First-principles data

According to DFT-r2SCAN, diffusion of interstitial Au in orthorhombic MoN (space group Pnma, #62) (axes b < c < a) has a Bader charge on Au in the most stable configuration of -0.77 e, a magnetic moment of the gold atom in the minimum-energy configuration of 0 Bohr magnetons, a relaxation volume Ω_rel of the lowest-energy state of 25.7 Å³, a shortest Au-Mo distance in the lowest-energy state of 2.44 Å and a shortest Au-N distance in the lowest-energy state of 2.71 Å.
At the DFT-r2SCAN level, Au on Zr's site in ZrC (space group Fm-3m) shows a net Bader charge of gold of 0.29 e, a magnetic moment on the Au atom of 0 Bohr magnetons, a V_rel of -1.9 Å³ and a nearest Au–C separation of 2.38 Å.